First-principles data

- wolframite-type InNbO4: r2SCAN+rVV10 electron density-of-states effective mass 3.38 mₑ, hole density-of-states effective mass 4.17 mₑ, minimum interband spacing to the next-higher band over near-edge electron states 0.07 eV, electron effective mass in the lightest direction 1.30 mₑ, m*e along the heaviest axis 2.22 mₑ, splitting between the spin-up and spin-down conduction band minima 0.00 eV
- Mg2InAsN4 in No. 31: a calculation of effective masses (r2SCAN on HSE06's structure, without spin-orbit coupling) electron density-of-states effective mass 0.22 mₑ, hole density-of-states effective mass 3.56 mₑ, ⟨mh*⟩ 2.06 mₑ, minimum interband spacing to the next-higher band over near-edge electron states 1.87 eV, electron effective mass in the lightest direction 0.19 mₑ, m*e along the heaviest axis 0.25 mₑ
- Ag2InGaTe2Se2 in No. 5: r2SCAN, without spin-orbit coupling, at 300 K electron density-of-states effective mass 0.08 mₑ, hole density-of-states effective mass 1.17 mₑ
- Sr2GeS4 in No. 11: r²SCAN electron density-of-states effective mass 1.12 mₑ, hole density-of-states effective mass 1.59 mₑ, minimum interband spacing to the next-higher band over near-edge electron states 0.13 eV, electron effective mass in the lightest direction 0.61 mₑ, m*e along the heaviest axis 2.04 mₑ, splitting between the spin-up and spin-down conduction band minima 0.00 eV
- KInCr2O8 in No. 148: r2SCAN+rVV10 electron density-of-states effective mass 8.30 mₑ, hole density-of-states effective mass 19.45 mₑ, minimum interband spacing to the next-higher band over near-edge electron states 0.18 eV, electron effective mass in the lightest direction 2.10 mₑ, m*e along the heaviest axis 40.98 mₑ, splitting between the spin-up and spin-down conduction band minima 0.00 eV
- InAlN2 in Pna21: a calculation of effective masses (r2SCAN on HSE06's structure, without spin-orbit coupling) electron density-of-states effective mass 0.22 mₑ, hole density-of-states effective mass 2.71 mₑ, ⟨mh*⟩ 1.99 mₑ, minimum interband spacing to the next-higher band over near-edge electron states 2.54 eV, electron effective mass in the lightest direction 0.22 mₑ, m*e along the heaviest axis 0.24 mₑ
- SrZnSe2 in P-4m2: r2SCAN+rVV10, without spin-orbit coupling, at 300 K electron density-of-states effective mass 0.21 mₑ, hole density-of-states effective mass 2.69 mₑ
- Ag2InGaO4 in No. 10: r²SCAN electron density-of-states effective mass 0.34 mₑ, hole density-of-states effective mass 1.36 mₑ, minimum interband spacing to the next-higher band over near-edge electron states 2.54 eV, electron effective mass in the lightest direction 0.26 mₑ, m*e along the heaviest axis 0.40 mₑ, splitting between the spin-up and spin-down conduction band minima 0.00 eV
- YZnAsO in P4/nmm: r2SCAN+rVV10 electron density-of-states effective mass 1.12 mₑ, hole density-of-states effective mass 2.72 mₑ, minimum interband spacing to the next-higher band over near-edge electron states 0.00 eV, electron effective mass in the lightest direction 0.39 mₑ, m*e along the heaviest axis 1.08 mₑ, splitting between the spin-up and spin-down conduction band minima 0.00 eV
- cubic ZnS: r²SCAN electron density-of-states effective mass 0.20 mₑ, hole density-of-states effective mass 2.22 mₑ, minimum interband spacing to the next-higher band over near-edge electron states 4.00 eV, electron effective mass in the lightest direction 0.20 mₑ, m*e along the heaviest axis 0.20 mₑ, splitting between the spin-up and spin-down conduction band minima 0.00 eV; vs experiment: electron mass = 0.34 m_e (zincblende, average mass at zone centre)
- RbLaW2O8 in No. 12: r2SCAN+rVV10 electron density-of-states effective mass 9.28 mₑ, hole density-of-states effective mass 7.22 mₑ, minimum interband spacing to the next-higher band over near-edge electron states 0.00 eV, electron effective mass in the lightest direction 4.99 mₑ, m*e along the heaviest axis 10.07 mₑ, splitting between the spin-up and spin-down conduction band minima 0.00 eV
- half-Heusler ScNiBi in F-43m: r2SCAN+rVV10 electron density-of-states effective mass 2.57 mₑ, hole density-of-states effective mass 1.20 mₑ, minimum interband spacing to the next-higher band over near-edge electron states 1.48 eV, electron effective mass in the lightest direction 0.73 mₑ, m*e along the heaviest axis 0.73 mₑ, splitting between the spin-up and spin-down conduction band minima 0.00 eV
- Rb2SnO2S in No. 63: r2SCAN+rVV10 electron density-of-states effective mass 0.39 mₑ, hole density-of-states effective mass 3.60 mₑ, minimum interband spacing to the next-higher band over near-edge electron states 2.26 eV, electron effective mass in the lightest direction 0.32 mₑ, m*e along the heaviest axis 0.48 mₑ, splitting between the spin-up and spin-down conduction band minima 0.00 eV
- Sn2P2Se6 in P21/c: r2SCAN+rVV10, without spin-orbit coupling, at 300 K electron density-of-states effective mass 1.40 mₑ, hole density-of-states effective mass 1.72 mₑ
- wurtzite AlN: r2SCAN+rVV10, without spin-orbit coupling, at 300 K electron density-of-states effective mass 0.31 mₑ, hole density-of-states effective mass 1.77 mₑ
- CuAlP2S6 in No. 146: r²SCAN electron density-of-states effective mass 0.46 mₑ, hole density-of-states effective mass 5.19 mₑ, minimum interband spacing to the next-higher band over near-edge electron states 1.06 eV, electron effective mass in the lightest direction 0.26 mₑ, m*e along the heaviest axis 1.61 mₑ, splitting between the spin-up and spin-down conduction band minima 0.00 eV
- Sc4C3 in No. 220: r²SCAN electron density-of-states effective mass 0.95 mₑ, hole density-of-states effective mass 0.49 mₑ, minimum interband spacing to the next-higher band over near-edge electron states 0.00 eV, electron effective mass in the lightest direction 0.38 mₑ, m*e along the heaviest axis 0.38 mₑ, splitting between the spin-up and spin-down conduction band minima 0.00 eV
- TlSmS2 in No. 166: r²SCAN electron density-of-states effective mass 3.45 mₑ, hole density-of-states effective mass 0.40 mₑ, minimum interband spacing to the next-higher band over near-edge electron states 0.10 eV, electron effective mass in the lightest direction 0.63 mₑ, m*e along the heaviest axis 7.23 mₑ, splitting between the spin-up and spin-down conduction band minima 0.00 eV
- Ag2BeSiO4 in Pca21: a calculation of effective masses (r2SCAN on HSE06's structure, without spin-orbit coupling) electron density-of-states effective mass 0.46 mₑ, hole density-of-states effective mass 2.77 mₑ, ⟨mh*⟩ 3.08 mₑ, minimum interband spacing to the next-higher band over near-edge electron states 0.67 eV, electron effective mass in the lightest direction 0.44 mₑ, m*e along the heaviest axis 0.49 mₑ
- LaLu3S6 in No. 11: a calculation of effective masses (r2SCAN on HSE06's structure, without spin-orbit coupling) electron density-of-states effective mass 0.77 mₑ, hole density-of-states effective mass 0.79 mₑ, ⟨mh*⟩ 0.63 mₑ, minimum interband spacing to the next-higher band over near-edge electron states 0.65 eV, electron effective mass in the lightest direction 0.42 mₑ, m*e along the heaviest axis 1.37 mₑ
- Hf(CN2)2 in No. 60: r²SCAN electron density-of-states effective mass 1.22 mₑ, hole density-of-states effective mass 1.71 mₑ, minimum interband spacing to the next-higher band over near-edge electron states 0.14 eV, electron effective mass in the lightest direction 0.60 mₑ, m*e along the heaviest axis 2.45 mₑ, splitting between the spin-up and spin-down conduction band minima 0.00 eV
- β-PbO in No. 57: r²SCAN electron density-of-states effective mass 0.88 mₑ, hole density-of-states effective mass 7.72 mₑ, averaged hole mass from the r2SCAN meta-GGA 3.47 mₑ, minimum interband spacing to the next-higher band over near-edge electron states 0.00 eV, electron effective mass in the lightest direction 0.25 mₑ, m*e along the heaviest axis 0.45 mₑ
- Y3BiS6 in P21/m: r2SCAN+rVV10, without spin-orbit coupling, at 300 K electron density-of-states effective mass 2.24 mₑ, hole density-of-states effective mass 1.92 mₑ
- TbAgTe2 in No. 113: r²SCAN electron density-of-states effective mass 0.68 mₑ, hole density-of-states effective mass 0.46 mₑ, minimum interband spacing to the next-higher band over near-edge electron states 0.12 eV, electron effective mass in the lightest direction 0.45 mₑ, m*e along the heaviest axis 0.56 mₑ, splitting between the spin-up and spin-down conduction band minima 0.00 eV
- BiScTeO6 in No. 163: r2SCAN+rVV10 electron density-of-states effective mass 0.56 mₑ, hole density-of-states effective mass 0.64 mₑ, minimum interband spacing to the next-higher band over near-edge electron states 0.85 eV, electron effective mass in the lightest direction 0.51 mₑ, m*e along the heaviest axis 0.77 mₑ, splitting between the spin-up and spin-down conduction band minima 0.00 eV
- HfGeTe4 in No. 36: r²SCAN electron density-of-states effective mass 0.70 mₑ, hole density-of-states effective mass 0.53 mₑ, averaged hole mass from the r2SCAN meta-GGA 0.47 mₑ, minimum interband spacing to the next-higher band over near-edge electron states 0.00 eV, electron effective mass in the lightest direction 0.35 mₑ, m*e along the heaviest axis 0.53 mₑ
- B3 BeS: r2SCAN+rVV10 electron density-of-states effective mass 0.84 mₑ, hole density-of-states effective mass 2.27 mₑ, minimum interband spacing to the next-higher band over near-edge electron states 1.77 eV, electron effective mass in the lightest direction 0.37 mₑ, m*e along the heaviest axis 0.37 mₑ, splitting between the spin-up and spin-down conduction band minima 0.00 eV
- orthorhombic SnWO4: r2SCAN+rVV10 electron density-of-states effective mass 3.45 mₑ, hole density-of-states effective mass 4.03 mₑ, minimum interband spacing to the next-higher band over near-edge electron states 0.00 eV, electron effective mass in the lightest direction 0.81 mₑ, m*e along the heaviest axis 17.62 mₑ, splitting between the spin-up and spin-down conduction band minima 0.00 eV
- Ca3Al3N5 in No. 2: a calculation of effective masses (r2SCAN on HSE06's structure, without spin-orbit coupling) electron density-of-states effective mass 0.39 mₑ, hole density-of-states effective mass 4.18 mₑ, ⟨mh*⟩ 2.53 mₑ, minimum interband spacing to the next-higher band over near-edge electron states 0.76 eV, electron effective mass in the lightest direction 0.35 mₑ, m*e along the heaviest axis 0.49 mₑ
- CaGa4O7 in No. 15: r2SCAN, without spin-orbit coupling, at 300 K electron density-of-states effective mass 0.37 mₑ, hole density-of-states effective mass 6.19 mₑ
- Cu2CdSiS4 in No. 31: a calculation of effective masses (r2SCAN on HSE06+D3's structure, without spin-orbit coupling) electron density-of-states effective mass 0.25 mₑ, hole density-of-states effective mass 1.32 mₑ, ⟨mh*⟩ 1.14 mₑ, minimum interband spacing to the next-higher band over near-edge electron states 0.58 eV, electron effective mass in the lightest direction 0.21 mₑ, m*e along the heaviest axis 0.33 mₑ
- stannite CuZn2InS4: r²SCAN electron density-of-states effective mass 0.17 mₑ, hole density-of-states effective mass 2.30 mₑ, minimum interband spacing to the next-higher band over near-edge electron states 1.50 eV, electron effective mass in the lightest direction 0.17 mₑ, m*e along the heaviest axis 0.19 mₑ, splitting between the spin-up and spin-down conduction band minima 0.00 eV